Q: What does r2SCAN+rVV10 give for the reaction O-AlMe(OiPr)* + H2O → O-Al(OH)(OiPr)* + CH4 (co-reactant's ligand exchange; following O-H* + AlMe2(OiPr) → O-AlMe(OiPr)* + CH4; the grafted Al is bonded to two O and one OH of the surface) on hydroxylated monoclinic HfO2(001), with 7.6 bridging OH per nm² (1.06 nm² cell)?
A: The length of the new Al-O bond in the product is 1.73 Å and the length of the new H-O bond in the product is 0.96 Å.